First-principles data

HSE06 at r2SCAN's lattice gives the (Al_Y + N_O) complex in cubic Y2O3 (space group Ia-3) (q = +4, point group C1) a ⟨d(N–O)⟩ over 2 O neighbors of the defect N of 1.334 angstrom and a ⟨d(Al–O)⟩ over 3 O neighbors of the defect Al of 1.747 angstrom.
HSE06 at r2SCAN's lattice gives the (La_Hf + N_O) complex in polar orthorhombic HfO2 (space group Pca2_1) (charge state +2, 3-fold coordinated O site, C1 symmetry) a ⟨d(N–O)⟩ over 2 O neighbors of the defect N of 1.438 angstrom.
r2SCAN predicts that Al on Sc's site next to N on O's site in cubic Sc2O3 (space group Ia-3) (charge +4, C1 symmetry) has a ⟨d(N–O)⟩ over 2 O neighbors of the defect N of 1.329 angstrom, a ⟨d(Al–O)⟩ over 3 O neighbors of the defect Al of 1.743 angstrom and a net spin magnetic moment of 1 Bohr magnetons.
RPBE at r2SCAN's lattice predicts that Ga on Sn's site next to N on O's site in rutile SnO2 (space group P42/mnm) (charge +4, C1 symmetry) has a ⟨d(N–O)⟩ over 2 O neighbors of the defect N of 1.277 angstrom.